Simulation summary

the reaction Mo(Cp)* + O* → Mo(cyclo[CCHCHCHCH])* + OH* on Mo(321) by harmonic transition-state theory on rev-vdW-DF2 (remark: this method missed its lab check on barriers) → log10 of the site-normalized forward rate constant in s⁻¹ at unit coverages, 200 °C 1.3, log10 of the site-normalized forward rate constant in s⁻¹ at unit coverages, 300 °C 3.4, log10 of the site-normalized forward rate constant in s⁻¹ at unit coverages, 400 °C 4.9, log10(k_rev/s⁻¹) at 300 °C, per site at unit coverages 5.2
elementary step CFC(O)O* + * → CC(O)O* + F* on Rh(211) by harmonic transition-state theory on optB88-vdW//rev-vdW-DF2 (remark: the same calculation in rev-vdW-DF2 missed its lab check on barriers) → log10(k_f/s⁻¹) at 200 °C 7.7, log10(k_f/s⁻¹) at 300 °C 8.7, log10(k_f/s⁻¹) at 400 °C 9.4, log10(k_rev/s⁻¹) at 300 °C, per site at unit coverages -1.4
elementary step SiH2Cl* + * → SiH2* + Cl* on Ru(0001) by harmonic transition-state theory on optB88-vdW//rev-vdW-DF2 (remark: the same calculation in rev-vdW-DF2 missed its lab check on barriers) → log10(k_f/s⁻¹) at 200 °C 9.6, log10(k_f/s⁻¹) at 300 °C 10.1, log10(k_f/s⁻¹) at 400 °C 10.5, log10(k_rev/s⁻¹) at 300 °C, per site at unit coverages 6.0
elementary step CH3CH2CH* + * → CH3CH2C* + H* on Ir(111) by harmonic transition-state theory on r2SCAN+rVV10//rev-vdW-DF2 (remark: the same calculation in rev-vdW-DF2 missed its lab check on barriers; the saddle is mainly another motion than the bond's breaking) → log10(k_f/s⁻¹) at 200 °C 11.7, log10(k_f/s⁻¹) at 300 °C 11.9, log10(k_f/s⁻¹) at 400 °C 12.0, log10(k_rev/s⁻¹) at 300 °C, per site at unit coverages 2.1
H transfer from adsorbed CHC to the Ni/Si-terminated NiSi(010) surface (unit cell with b < a < c) to give C2* and H* by harmonic transition-state theory on optB88-vdW//rev-vdW-DF2 (remark: the same calculation in rev-vdW-DF2 missed its lab check on barriers; the surface itself rearranges) → log10(k_f/s⁻¹) at 200 °C 3.5, log10(k_f/s⁻¹) at 300 °C 5.3, log10(k_f/s⁻¹) at 400 °C 6.5, log10(k_rev/s⁻¹) at 300 °C, per site at unit coverages 6.8
dissociation of adsorbed MoO(OH)Cl2 into MoO2Cl2* and H* on Si-terminated Mo5Si3(110) by harmonic transition-state theory on optB88-vdW//rev-vdW-DF2 (remark: the same calculation in rev-vdW-DF2 missed its lab check on barriers; a bond is so stretched that an adsorbate may be little more than its pieces; a lower path, on which other bonds change too, may exist; the barrier may be far too high, as the path may not begin at the reactant's lowest pose) → log10(k_f/s⁻¹) at 200 °C -1.8, log10(k_f/s⁻¹) at 300 °C 0.8, log10(k_f/s⁻¹) at 400 °C 2.6
the reaction CHNH* → CH* + NH* on Al-terminated Al3Ti(110) by harmonic transition-state theory on rev-vdW-DF2 (remark: this method missed its lab check on barriers) → log10(k_f/s⁻¹) at 200 °C 8.2, log10(k_f/s⁻¹) at 300 °C 9.1, log10(k_f/s⁻¹) at 400 °C 9.7, log10(k_rev/s⁻¹) at 300 °C, per site at unit coverages -1.4
the reaction CH2NH2* → CH2* + NH2* on Si-terminated Mo3Si(110) by harmonic transition-state theory on rev-vdW-DF2 (remark: this method missed its lab check on barriers) → log10(k_f/s⁻¹) at 200 °C 1.5, log10(k_f/s⁻¹) at 300 °C 3.6, log10(k_f/s⁻¹) at 400 °C 5.1, log10(k_rev/s⁻¹) at 300 °C, per site at unit coverages 0.9
the reaction SiH2F2* → SiHF2* + H* on Si/Ti-terminated C54-TiSi2(131) (axes a < b < c) by harmonic transition-state theory on optB88-vdW//rev-vdW-DF2 (remark: the same calculation in rev-vdW-DF2 missed its lab check on barriers) → log10(k_f/s⁻¹) at 200 °C 13.0, log10(k_f/s⁻¹) at 300 °C 13.1, log10(k_f/s⁻¹) at 400 °C 13.1, log10(k_rev/s⁻¹) at 300 °C, per site at unit coverages 9.0, log10 of the reactive sticking probability at 300 °C 0.0
reaction Ti(CH3CH(CH3)O)3(CH3C(CH3)O)* → Ti(CH3CH(CH3)O)3* + CH3C(CH3)O* on Al-terminated γ-TiAl(110) by harmonic transition-state theory on rev-vdW-DF2 (remark: this method missed its lab check on barriers; the barrier may be too low, as DFT didn't follow the whole path) → log10(k_f/s⁻¹) at 200 °C 2.1, log10(k_f/s⁻¹) at 300 °C 4.1, log10(k_f/s⁻¹) at 400 °C 5.5, log10(k_rev/s⁻¹) at 300 °C, per site at unit coverages 2.3
dissociation of adsorbed C2H6 into 2 adsorbed CH3 on the Al/Sc-terminated Al3Sc(111) surface by harmonic transition-state theory on optB88-vdW//rev-vdW-DF2 (remark: the same calculation in rev-vdW-DF2 missed its lab check on barriers) → log10(k_f/s⁻¹) at 200 °C -13.2, log10(k_f/s⁻¹) at 300 °C -8.5, log10(k_f/s⁻¹) at 400 °C -5.2, log10(k_rev/s⁻¹) at 300 °C, per site at unit coverages -7.0, log10 of the reactive sticking probability at 300 °C -20.2
elementary step SiF4* → SiF3* + F* on the Si-terminated (011) surface of MnP-type RhSi (axes b < a < c) by harmonic transition-state theory on rev-vdW-DF2 (remark: this method missed its lab check on barriers) → log10(k_f/s⁻¹) at 200 °C 4.7, log10(k_f/s⁻¹) at 300 °C 6.0, log10(k_f/s⁻¹) at 400 °C 6.9, log10(k_rev/s⁻¹) at 300 °C, per site at unit coverages -2.5, log10 of the reactive sticking probability at 300 °C -7.1
the reaction Hf(N(CH3)2)(NH3)* → Hf(HN(CH3)2)(NH2)* on Hf/N-terminated HfN(100) by harmonic transition-state theory on rev-vdW-DF2 (remark: this method missed its lab check on barriers; the program warned about an electronic state; further bonds break past the saddle) → log10(k_f/s⁻¹) at 200 °C 1.1, log10(k_f/s⁻¹) at 300 °C 3.0, log10(k_f/s⁻¹) at 400 °C 4.3, log10(k_−1/s⁻¹), reverse step, T = 300 °C 2.7
reaction Ru(EtCp)2* + H* → Ru(EtCp)* + EtCpH* on Ru/Si-terminated CsCl-type RuSi(110), EtCpH: 1-ethylcyclopentadiene by harmonic transition-state theory on rev-vdW-DF2 (remark: this method missed its lab check on barriers; the path may rise further; only an estimate, as no saddle converged) → log10 of the site-normalized forward rate constant in s⁻¹ at unit coverages, 200 °C 7.2, log10 of the site-normalized forward rate constant in s⁻¹ at unit coverages, 300 °C 8.0, log10 of the site-normalized forward rate constant in s⁻¹ at unit coverages, 400 °C 8.7, log10(k_rev/s⁻¹) at 300 °C, per site at unit coverages 0.5
the reaction Al(CH3O)I* → AlI* + CH3O* on Al-terminated Al3Ta(110) by harmonic transition-state theory on rev-vdW-DF2 (remark: this method missed its lab check on barriers; the saddle has no imaginary mode on a rigid slab) → log10(k_f/s⁻¹) at 200 °C 4.9, log10(k_f/s⁻¹) at 300 °C 6.2, log10(k_f/s⁻¹) at 400 °C 7.2
surface reaction CH3CH_ads → CH3_ads + CH_ads on tetragonal MoSi2(112), Si termination by harmonic transition-state theory on optB88-vdW//rev-vdW-DF2 (remark: the same calculation in rev-vdW-DF2 missed its lab check on barriers) → log10(k_f/s⁻¹) at 200 °C -5.5, log10(k_f/s⁻¹) at 300 °C -2.2, log10(k_f/s⁻¹) at 400 °C 0.1
reaction Ir(C2H4)2(Cp)* + H* → Ir(C2H4)2* + CpH* on Al/Ir-terminated IrAl(110) by harmonic transition-state theory on RPBE//rev-vdW-DF2 (remark: DFT didn't follow the whole path) → log10 of the site-normalized forward rate constant in s⁻¹ at unit coverages, 200 °C -8.2, log10 of the site-normalized forward rate constant in s⁻¹ at unit coverages, 300 °C -5.0, log10 of the site-normalized forward rate constant in s⁻¹ at unit coverages, 400 °C -2.8, log10(k_rev/s⁻¹) at 300 °C, per site at unit coverages -14.3
CH3CH(CH3)NC(CH3)NC(CH3)CH3* → CH3CH(CH3)NC(CH3)NC(CH2)CH3* + H* on Al/Ni-terminated NiAl(110) by harmonic transition-state theory on optB88-vdW//rev-vdW-DF2 (remark: the same calculation in rev-vdW-DF2 missed its lab check on barriers) → log10(k_f/s⁻¹) at 200 °C 5.2, log10(k_f/s⁻¹) at 300 °C 6.6, log10(k_f/s⁻¹) at 400 °C 7.5, log10(k_rev/s⁻¹) at 300 °C, per site at unit coverages 4.9, log10 of the reactive sticking probability at 300 °C -0.1
dissociation of SiI2OC(CH3)(CHC(CH3)(O))* into acac* and SiI2* on Si-terminated NiSi2(111), acac: acetylacetonate by harmonic transition-state theory on RPBE//rev-vdW-DF2 (remark: a reactant or product has no intact minimum; further bonds break past the saddle) → log10(k_f/s⁻¹) at 200 °C 1.1, log10(k_f/s⁻¹) at 300 °C 3.4, log10(k_f/s⁻¹) at 400 °C 5.1
reaction CH3C* → CH3* + C* on Sc/Si-terminated ScSi(010) (axes c < a < b) by harmonic transition-state theory on optB88-vdW//rev-vdW-DF2 (remark: the same calculation in rev-vdW-DF2 missed its lab check on barriers) → log10(k_f/s⁻¹) at 200 °C -1.0, log10(k_f/s⁻¹) at 300 °C 1.6, log10(k_f/s⁻¹) at 400 °C 3.4
SiOCH3(ads) → CH3O(ads) + Si(ads) on Si-terminated TaSi2(10-12) by harmonic transition-state theory on r2SCAN+rVV10//rev-vdW-DF2 (remark: the same calculation in rev-vdW-DF2 missed its lab check on barriers) → log10(k_f/s⁻¹) at 200 °C 2.4, log10(k_f/s⁻¹) at 300 °C 4.0, log10(k_f/s⁻¹) at 400 °C 5.2, log10(k_rev/s⁻¹) at 300 °C, per site at unit coverages 3.3
reaction CH3CHC* → CH2CHC* + H* on Si-terminated ZrSi2(021) (axes c < a < b) by harmonic transition-state theory on rev-vdW-DF2 (remark: this method missed its lab check on barriers) → log10(k_f/s⁻¹) at 200 °C 2.9, log10(k_f/s⁻¹) at 300 °C 4.5, log10(k_f/s⁻¹) at 400 °C 5.7, log10(k_rev/s⁻¹) at 300 °C, per site at unit coverages 1.2
dissociation of CH3Cl* into CH3* and Cl* on the Si-terminated HfSi(210) surface (lattice parameters b < c < a) by harmonic transition-state theory on rev-vdW-DF2 (remark: this method missed its lab check on barriers) → log10(k_f/s⁻¹) at 200 °C 5.9, log10(k_f/s⁻¹) at 300 °C 7.1, log10(k_f/s⁻¹) at 400 °C 8.0, log10(k_rev/s⁻¹) at 300 °C, per site at unit coverages -4.2, log10 of the reactive sticking probability at 300 °C -1.6
the reaction Ti(N(CH3)2)(NH2)* + H* → Ti(NH2)* + HN(CH3)2* on N/Ti-terminated TiN(100) by harmonic transition-state theory on optB88-vdW//rev-vdW-DF2 (remark: the same calculation in rev-vdW-DF2 missed its lab check on barriers; the saddle is only one stage's, and another may be higher; DFT didn't follow the whole path) → log10 of the site-normalized forward rate constant in s⁻¹ at unit coverages, 200 °C -6.9, log10 of the site-normalized forward rate constant in s⁻¹ at unit coverages, 300 °C -3.3, log10 of the site-normalized forward rate constant in s⁻¹ at unit coverages, 400 °C -0.8, log10(k_rev/s⁻¹) at 300 °C, per site at unit coverages 8.3
CH2NCH2* → CH2NCH* + H* on Al/Co-terminated CoAl(110) by harmonic transition-state theory on r2SCAN+rVV10//rev-vdW-DF2 (remark: the same calculation in rev-vdW-DF2 missed its lab check on barriers; the slab's lower magnetic state isn't used) → log10(k_f/s⁻¹) at 200 °C 9.7, log10(k_f/s⁻¹) at 300 °C 10.2, log10(k_f/s⁻¹) at 400 °C 10.7, log10(k_rev/s⁻¹) at 300 °C, per site at unit coverages 6.0